Simulation summary

| Compound | Space group | Case | Functional | Result |
|---|---|---|---|---|
| Sn3Se4 | #166 | temperature: 300 | HSE06+D3 | fraction of the scattering of heat-carrying phonons arising from four-phonon (4ph) processes in an HSE06 Boltzmann transport calculation at 300 K 7.2 %; Λ50 at 300 K (phonon BTE, HSE06) 12.6 nm |
| crednerite (CuMnO2) | - | temperature: 300 | HSE06 hybrid DFT | fraction of the scattering of heat-carrying phonons arising from four-phonon (4ph) processes in an HSE06 Boltzmann transport calculation at 300 K 12.9 %; Λ50 at 300 K (phonon BTE, HSE06) 89.3 nm |
| La2FeAlO6 | #148 | temperature: 300 | HSE06 hybrid DFT | fraction of the scattering of heat-carrying phonons arising from four-phonon (4ph) processes in an HSE06 Boltzmann transport calculation at 300 K 17.6 %; Λ50 at 300 K (phonon BTE, HSE06) 2.5 nm |
| CuGeAsSe | #31 | temperature: 300 | HSE06 hybrid DFT | fraction of the scattering of heat-carrying phonons arising from four-phonon (4ph) processes in an HSE06 Boltzmann transport calculation at 300 K 13.4 %; Λ50 at 300 K (phonon BTE, HSE06) 187.2 nm |
| Gd2ICl5 | #38 | temperature: 300 | HSE06+D3 | fraction of the scattering of heat-carrying phonons arising from four-phonon (4ph) processes in an HSE06 Boltzmann transport calculation at 300 K 6.9 %; Λ50 at 300 K (phonon BTE, HSE06) 18.8 nm |
| Rb2NaCuF6 | Fm-3m | temperature: 300 | HSE06 hybrid DFT | fraction of the scattering of heat-carrying phonons arising from four-phonon (4ph) processes in an HSE06 Boltzmann transport calculation at 300 K 23.9 %; Λ50 at 300 K (phonon BTE, HSE06) 19.8 nm |
| GdScO3 | Pnma | temperature: 300 | HSE06 hybrid DFT | fraction of the scattering of heat-carrying phonons arising from four-phonon (4ph) processes in an HSE06 Boltzmann transport calculation at 300 K 16.9 %; Λ50 at 300 K (phonon BTE, HSE06) 46.3 nm |
| Na3Cu2FeO6 | #12 | temperature: 300 | HSE06 hybrid DFT | fraction of the scattering of heat-carrying phonons arising from four-phonon (4ph) processes in an HSE06 Boltzmann transport calculation at 300 K 17.5 %; Λ50 at 300 K (phonon BTE, HSE06) 11.4 nm |
| Mn2CrSbO6 | #146 | temperature: 300 | HSE06 hybrid DFT | fraction of the scattering of heat-carrying phonons arising from four-phonon (4ph) processes in an HSE06 Boltzmann transport calculation at 300 K 8.1 %; Λ50 at 300 K (phonon BTE, HSE06) 64.6 nm |
| AgHg2InTe4 | I-42m | temperature: 300 | HSE06 hybrid DFT | fraction of the scattering of heat-carrying phonons arising from four-phonon (4ph) processes in an HSE06 Boltzmann transport calculation at 300 K 33.9 %; Λ50 at 300 K (phonon BTE, HSE06) 85.8 nm |
| Pt2Te2Se | #166 | - | HSE06+D3 | fraction of the scattering of heat-carrying phonons arising from four-phonon (4ph) processes in an HSE06 Boltzmann transport calculation at 300 K 4.1 %; Λ50 at 300 K (phonon BTE, HSE06) 40.7 nm; κL enhancement of the isotopically pure crystal over natural abundance at 300 K in HSE06 2.42 % |
| SrCu3Sn4O12 | #204 | temperature: 300 | HSE06 hybrid DFT | fraction of the scattering of heat-carrying phonons arising from four-phonon (4ph) processes in an HSE06 Boltzmann transport calculation at 300 K 5.3 % |
| Ca4Al6O13 | I-43m | temperature: 300 | HSE06 hybrid DFT | fraction of the scattering of heat-carrying phonons arising from four-phonon (4ph) processes in an HSE06 Boltzmann transport calculation at 300 K 7.0 % |
| Y3PdO | Pnma | temperature: 300 | HSE06 hybrid DFT | fraction of the scattering of heat-carrying phonons arising from four-phonon (4ph) processes in an HSE06 Boltzmann transport calculation at 300 K 7.0 %; Λ50 at 300 K (phonon BTE, HSE06) 18.9 nm |
| Mn3Ga2O8 | C2/m | temperature: 300 | HSE06 hybrid DFT | fraction of the scattering of heat-carrying phonons arising from four-phonon (4ph) processes in an HSE06 Boltzmann transport calculation at 300 K 10.6 %; Λ50 at 300 K (phonon BTE, HSE06) 58.6 nm |
| Cu2CoSiO5 | C2/m | temperature: 300 | HSE06 hybrid DFT | fraction of the scattering of heat-carrying phonons arising from four-phonon (4ph) processes in an HSE06 Boltzmann transport calculation at 300 K 19.2 %; Λ50 at 300 K (phonon BTE, HSE06) 33.7 nm |
| MgNi4O8 | #166 | temperature: 300 | HSE06 hybrid DFT | fraction of the scattering of heat-carrying phonons arising from four-phonon (4ph) processes in an HSE06 Boltzmann transport calculation at 300 K 3.0 %; Λ50 at 300 K (phonon BTE, HSE06) 74.1 nm |
| Ti2VO5 | C2/c | temperature: 300 | HSE06 hybrid DFT | fraction of the scattering of heat-carrying phonons arising from four-phonon (4ph) processes in an HSE06 Boltzmann transport calculation at 300 K 5.0 %; Λ50 at 300 K (phonon BTE, HSE06) 49.9 nm |
| CrO2 | Pnma | temperature: 300 | HSE06 hybrid DFT | fraction of the scattering of heat-carrying phonons arising from four-phonon (4ph) processes in an HSE06 Boltzmann transport calculation at 300 K 2.6 %; Λ50 at 300 K (phonon BTE, HSE06) 52.4 nm |
| FeO | C2/c | temperature: 300 | HSE06 hybrid DFT | fraction of the scattering of heat-carrying phonons arising from four-phonon (4ph) processes in an HSE06 Boltzmann transport calculation at 300 K 8.1 %; Λ50 at 300 K (phonon BTE, HSE06) 15.6 nm |
| ScVCl6 | #163 | - | HSE06+D3 | fraction of the scattering of heat-carrying phonons arising from four-phonon (4ph) processes in an HSE06 Boltzmann transport calculation at 300 K 11.8 %; Λ50 at 300 K (phonon BTE, HSE06) 18.9 nm |
| Ge2Se3 | #166 | - | HSE06+D3 | fraction of the scattering of heat-carrying phonons arising from four-phonon (4ph) processes in an HSE06 Boltzmann transport calculation at 300 K 5.8 %; Λ50 at 300 K (phonon BTE, HSE06) 10.2 nm |
| AgCrO4 | #2 | temperature: 300 | HSE06 hybrid DFT | fraction of the scattering of heat-carrying phonons arising from four-phonon (4ph) processes in an HSE06 Boltzmann transport calculation at 300 K 48.3 %; Λ50 at 300 K (phonon BTE, HSE06) 3.4 nm |